DFT results

Sn2S3Se in P-1 / HSE06+D3 / unit-cell edge length a 6.624 Å / lattice parameter b 7.376 Å / unit cell dimension c 7.377 Å / crystallographic density D_x 4.640 g/cm3 / average nearest-neighbour interatomic distance 2.580 Å
As5P3 in P1, P1 order with 75% unlike pairs / HSE06+D3(BJ) / calculated minimum direct band gap 0.355 eV
Ba2IrAu in R3m, +2.4% biaxial strain in the (0001) plane / DFT-HSE06 / mean Fermi velocity ⟨v_F⟩ 2.388 10⁵ m/s
C8H8OSe2 in P-1 / DFT (LDA) (remark: doubtful) / conduction-band effective mass 4.80 m₀
CdZn5SSe5 in P3m1 / DFT-HSE06 / calculated minimum direct band gap 2.310 eV
Ba2AuN in R-3m / DFT-r2SCAN / conduction-band effective mass 0.26 m₀
K2TlPO4 in Imm2, +0.75% biaxial strain in the (001) plane / DFT-r2SCAN / calculated minimum direct band gap 4.254 eV
BiAlO3 in P2_1/m / RS-DDH / calculated E_gap 4.44 eV
AgAlS2 in Pna2_1 / DFT-HSE06 / first-shell Ag bond distance (max.) 2.595 Å
Fe8Li3ZnGe4 in I4/mmm / MACE-MPA-0 (machine-learned potential) / lowest zone-center optical phonon frequency (negative if imaginary) -72.28 cm^-1
NiAgCu6 in P2/m, at 2.5 GPa / r2SCAN+rVV10 / V/N 11.7 Å³/atom
MnFe5Ni2 in P4/mmm / DFT-r2SCAN / crystallographic density D_x 7.921 g/cm3 / average nearest-neighbour interatomic distance 2.475 Å / unit-cell edge length a 5.719 Å / unit cell dimension c 5.789 Å
Cs2CdGeO4 in I-4 / DFT-r2SCAN / C33 52.85 GPa / C44 22.61 GPa / Poisson's ratio (Voigt–Reuss–Hill average) 0.350 / longitudinal acoustic velocity (polycrystalline average) 3.812 km s⁻¹ / speed of sound (shear waves, polycrystal) 1.831 km s⁻¹ / Debye characteristic temperature from elastic data 227.0 K
HfZr2NiSi4 in Pm / DFT (LDA) / average DOS within approximately ±0.2 eV of the Fermi level 0.554 states/eV per atom
TiVCr2N4 in P2/m / DFT-HSE06 (remark: doubtful) / calculated E_gap 0.00 eV
CsYCdCl6 in P312, on the lattice of CsScCdCl6 / DFT-HSE06 / conduction-band effective mass 0.68 m₀
PdTa2Ge2 in C2/m / DFT-r2SCAN / enthalpy of formation -0.26 eV atom⁻¹
CoCu3 in Cmcm, spins parallel / PBEsol+SOC / average DOS within approximately ±0.4 eV of the Fermi level 0.759 states/eV per atom / maximum site-projected spin moment 1.460 μB / maximum on-site orbital magnetic moment (absolute value) 0.083 μB
Ga2Al2B3As7 in R3m, +1.5% biaxial strain in the (0001) plane / DFT-HSE06 / unit-cell edge length a 3.789 Å / unit cell dimension c 64.81 Å / crystallographic density D_x 4.637 g/cm3 / average nearest-neighbour interatomic distance 2.238 Å / min. As–1NN distance 2.062 Å / first-shell As bond distance (max.) 2.465 Å
MnPtP in P4/nmm / DFT-PBEsol / enthalpy of formation -0.20 eV atom⁻¹
Be3HgS4 in P-43m / DFT-HSE06 / calculated minimum direct band gap 3.435 eV
Fe4CoNi15 in P4/mmm / HISS / calculated E_gap 0.00 eV
Co3AgAl4 in P4/mmm, at 1.5 GPa / DFT-HSE06 / V/N 12.3 Å³/atom
AuCu4 in I4/mmm / PET-MAD-S 1.6 (machine-learned potential) / C44 77.24 GPa / Poisson's ratio (Voigt–Reuss–Hill average) 0.356 / longitudinal acoustic velocity (polycrystalline average) 4.054 km s⁻¹ / speed of sound (shear waves, polycrystal) 1.917 km s⁻¹ / Debye characteristic temperature from elastic data 274.7 K